First-principles data

Task: estimate the ωB97M-V//ωB97X-D3(BJ) result for the gas-phase dissociation GaCl2(NH2)⁻ → GaCl(NH2) + Cl⁻ (remark: not checked against measurements).
Answer: E_diss at 0 K 1.90 eV

Q: What does ωB97M-V//ωB97X-D3(BJ) give for the F⁻ + SiF2(OH) dissociation channel of isolated SiF3(OH)⁻ (remark: not checked against measurements; the ion is at best metastable)?
A: The E_diss at 0 K is 3.05 eV.

Task: estimate the ωB97M-V//ωB97X-D3(BJ) result for the gas-phase dissociation SnHBr⁺ → SnH⁺ + Br (remark: not checked against measurements).
Answer: E_diss at 0 K 1.57 eV

Task: estimate the ωB97M-V//ωB97X-D3(BJ) result for the gas-phase dissociation GaH3(AsH3)⁺ → GaH3⁺ (as loosely held pieces) + AsH3 (remark: not checked against measurements).
Answer: E_diss at 0 K 1.36 eV

Task: estimate the ωB97M-V//ωB97X-D3(BJ) result for the gas-phase dissociation SnH3(OMe)⁻ → SnH3⁻ + OCH3 (remark: not checked against measurements; the ion is at best metastable).
Answer: E_diss at 0 K 1.34 eV

Task: estimate the ωB97M-V//ωB97X-D3(BJ) result for the gas-phase dissociation MeNHNH2⁺ → N2H3 + CH3⁺ (parent molecule: methylhydrazine) (remark: not checked against measurements).
Answer: E_diss at 0 K 5.01 eV

Task: estimate the ωB97M-V//ωB97X-D3(BJ) result for the gas-phase dissociation C6H5Cl⁺ → Ph⁺ + Cl (parent molecule: chlorobenzene) (remark: not checked against measurements).
Answer: E_diss at 0 K 3.39 eV

Task: estimate the ωB97M-V//ωB97X-D3(BJ) result for the gas-phase dissociation c-C4F8⁻ → c-C4F7⁻ + F (parent molecule: octafluorocyclobutane) (remark: not checked against measurements).
Answer: E_diss at 0 K 2.46 eV

Q: What does ωB97M-V//ωB97X-D3(BJ) give for the gas-phase dissociation Ta(SiMe3)Cl4⁺ (rearranged) → TaCl4 + SiMe3⁺ (remark: not checked against measurements)?
A: The E_diss at 0 K is 1.07 eV.

Task: estimate the ωB97M-V//ωB97X-D3(BJ) result for the gas-phase dissociation SnH3(SiMe3)⁺ → SnH2(SiMe3)⁺ + H (remark: not checked against measurements).
Answer: E_diss at 0 K 1.50 eV

Q: What does ωB97M-V//ωB97X-D3(BJ) give for IrFCl⁻(g) → IrCl⁻(g) + F(g) (remark: not checked against measurements; a ground state's spin is unsure)?
A: The E_diss at 0 K is 5.64 eV.

Q: What does ωB97M-V//ωB97X-D3(BJ) give for the gas-phase dissociation SnFI2⁻ → SnI2⁻ + F (remark: not checked against measurements)?
A: The E_diss at 0 K is 5.20 eV.

Task: estimate the ωB97M-V//ωB97X-D3(BJ) result for the gas-phase dissociation RuH(CO)2⁺ → Ru(CO)2⁺ + H (remark: not checked against measurements).
Answer: E_diss at 0 K 2.68 eV

Task: estimate the ωB97M-V//ωB97X-D3(BJ) result for the gas-phase dissociation Zn(CH2SiMe3)Cl⁺ → ZnCl⁺ + CH2SiMe3 (remark: not checked against measurements).
Answer: E_diss at 0 K 2.98 eV

Q: What does ωB97M-V//ωB97X-D3(BJ) give for the gas-phase dissociation TiCpF⁺ → TiCp⁺ + F (remark: not checked against measurements)?
A: The E_diss at 0 K is 5.74 eV.

Q: What does ωB97M-V//ωB97X-D3(BJ) give for the gas-phase dissociation TiCl2(NMe2)2⁻ → TiCl(NMe2)2⁻ + Cl (remark: not checked against measurements; a ground state's spin is unsure)?
A: The E_diss at 0 K is 5.39 eV.

Task: estimate the ωB97M-V//ωB97X-D3(BJ) result for the gas-phase dissociation NbF4(NHMe)⁻ → NbF4 + NHMe⁻ (remark: not checked against measurements).
Answer: E_diss at 0 K 4.53 eV

Task: estimate the ωB97M-V//ωB97X-D3(BJ) result for the gas-phase dissociation SnMe(NH2)2⁻ → SnMe(NH2)⁻ + NH2 (remark: not checked against measurements).
Answer: E_diss at 0 K 3.10 eV

Q: What does ωB97M-V//ωB97X-D3(BJ) give for In(CF3)⁻(g) → In⁻(g) + CF3(g) (remark: not checked against measurements; an atom's spin-orbit lowering may be too small)?
A: The E_diss at 0 K is 3.03 eV.

Task: estimate the ωB97M-V//ωB97X-D3(BJ) result for the gas-phase dissociation GaMe(OH)2⁻ → GaMe(OH)⁻ + OH (remark: not checked against measurements).
Answer: E_diss at 0 K 3.23 eV

Q: What does ωB97M-V//ωB97X-D3(BJ) give for the gas-phase dissociation VO(NH2)2⁺ → VO(NH2)⁺ + NH2 (remark: not checked against measurements; unsure, as CCSD(T) disagrees)?
A: The E_diss at 0 K is 3.45 eV.

Q: What does ωB97M-V//ωB97X-D3(BJ) give for the gas-phase dissociation AlF3(PMe3)⁻ (in loosely held pieces) → AlF2(PMe3)⁻ (as loosely held pieces) + F (remark: not checked against measurements; the ion is at best metastable; a dipole-bound anion wouldn't show in this basis)?
A: The E_diss at 0 K is 5.42 eV.

Task: estimate the ωB97M-V//ωB97X-D3(BJ) result for CH2OH⁺ → OH⁺ + CH2 (gas phase) (parent molecule: hydroxymethyl radical) (remark: not checked against measurements).
Answer: E_diss at 0 K 10.06 eV

Task: estimate the ωB97M-V//ωB97X-D3(BJ) result for the gas-phase dissociation Si(NEt2)(OMe)3⁺ → Si(NEt2)(OMe)2⁺ + OCH3 (remark: not checked against measurements).
Answer: E_diss at 0 K 3.15 eV